DFT (PBEsol) run on lithium sodium niobium selenide Li2NaNbSe4 [I-42m, no. 121] finished: mean electron effective mass = 1.00 electron masses
optB88-vdW run on Rb4SnPbAs4 [I222] finished: mean electron effective mass = 0.16 electron masses
r2SCAN-L run on Zn3Te2O [Cmc2_1, no. 36] finished: mean electron effective mass = 0.12 electron masses
hybrid DFT (HSE06) run on Ba2WO5 [C2/c] finished: mean electron effective mass = 0.75 electron masses
DFT (r2SCAN) run on LiNaGeF6 [P312, no. 149] finished: mean electron effective mass = 0.70 electron masses
EV93 run on CaKBN2 [I-4m2, no. 119] finished: mean electron effective mass = 0.56 electron masses
DFT (PBEsol) run on scandium indium sulfide ScInS2 [P6_3/mmc, no. 194] (remark: doubtful: the gap is so narrow that the bands may be inverted) finished: mean electron effective mass = 0.38 electron masses
r2SCAN+D3(BJ) run on VS2IBr [P-1] finished: mean electron effective mass = 1.51 electron masses
hybrid DFT (HSE06) run on magnesium cadmium zinc oxide MgCdZnO3 [Cm, no. 8] finished: mean electron effective mass = 0.28 electron masses
DFT (PBEsol) run on ordered AlP0.8As0.2 [I-4m2, no. 119] (remark: doubtful) finished: mean electron effective mass = 0.34 electron masses
mTASK run on LaWN3 (lanthanum tungsten nitride) [Pmc2_1, no. 26] finished: mean electron effective mass = 0.34 electron masses
DFT (r2SCAN) run on CdLi2SiSeTe3 [Cm, no. 8] (remark: doubtful) finished: mean electron effective mass = 0.26 electron masses
mBEEF run on Ba3GeS5 [P-43m, no. 215] finished: mean electron effective mass = 0.69 electron masses
DFT (PBEsol) run on Sr4SnS5 [I4/mmm] finished: mean electron effective mass = 0.16 electron masses
WC run on AlB2PAs2 [Imm2, no. 44] finished: mean electron effective mass = 0.34 electron masses
BEEF-vdW run on Ca2PtH4 [I4/mmm] finished: mean electron effective mass = 0.20 electron masses